{"compound": "Mg5ZnO6", "space_group": "P31m, #157", "system": "at p = 5 GPa", "method": "HSE06@PBE", "calculated smallest direct gap [eV]": 4.827}
{"compound": "Na3ClI2", "space_group": "P-3m1", "system": "+1.5% biaxial strain in the (0001) plane", "method": "PBE+D3", "calculated smallest direct gap [eV]": 3.484}